| compound | case | theory | remark | result |
|---|---|---|---|---|
| amorphous oxide of Ga and Zn in the atomic ratio 5:1 | O atom (bonded to 3 Ga; to 2 Ga and 1 Zn without the defect; 2.23 Å from the defect) at an O vacancy holding two H (charge 0; as two H on metals; the missing O was bonded to 3 Ga; nearest metals Ga at 1.7 Å, Ga at 1.9 Å, Ga at 2.1 Å, Zn at 2.9 Å and Ga at 3.0 Å) | LAK on r²SCAN geometries | such values missed their lab check; a learned potential made the glass | nuclear quadrupole coupling constant C_Q of ¹⁷O 5.89 MHz |
| amorphous oxide with a metal composition of In:Ga:Zn = 1:2:1 | O atom (bonded to 1 In, 1 Ga and 1 Zn; 3.61 Å from the defect) at interstitial H (charge -1; as a hydroxyl; nearest metals Ga at 2.2 Å, Zn at 2.4 Å, Zn at 2.5 Å, Ga at 2.5 Å and Zn at 2.6 Å) | DFT-r2SCAN | such values missed their lab check; a learned potential made the glass; metals trap two of the electrons, and in HSE06 such forms are almost never as stable as charge +1; includes a lasting rearrangement of the glass | nuclear quadrupole coupling constant C_Q of ¹⁷O 5.48 MHz; η (EFG) 0.18 |
| amorphous oxide with a metal composition of In:Ga:Zn = 3:2:1 | O atom (bonded to 3 In; 3.49 Å from the defect) at interstitial H (charge -1; as a hydroxyl; nearest metals Ga at 2.4 Å, Ga at 2.5 Å, In at 2.6 Å, In at 2.9 Å and Ga at 3.3 Å) | LAK on r²SCAN geometries | such values missed their lab check; a learned potential made the glass; metals trap two of the electrons, and in HSE06 such forms are almost never as stable as charge +1 | nuclear quadrupole coupling constant C_Q of ¹⁷O 5.50 MHz |
| amorphous oxide of In and Zn in the atomic ratio 1:2 | O atom (bonded to 4 Zn; 2.97 Å from the defect) at interstitial H (charge +1; as a hydroxyl; nearest metals Zn at 2.5 Å, In at 2.6 Å, Zn at 2.6 Å, Zn at 2.6 Å and In at 3.0 Å) | HSE06 on r²SCAN geometries | such values missed their lab check; a learned potential made the glass; includes a lasting rearrangement of the glass | nuclear quadrupole coupling constant C_Q of ¹⁷O 1.25 MHz |